Calculated properties

## Ba2 Bi1 I4 Rb3 (No. 194)
DFT-r2SCAN results
average volume per atom: 49.7 Å³ per atom

## Cl1 Li7 N2 (No. 160)
r2SCANh results
calculated direct gap E$_g$^dir: 2.70 eV
density: 1.65 g/cm3

## CsInBiSb (C2/m)
r2SCAN+rVV10 results
bulk elastic modulus: 17 GPa

## Ag3 Bi4 Li9 (No. 215)
DFT-HSE06 results
calculated direct gap E$_g$^dir: 0.14 eV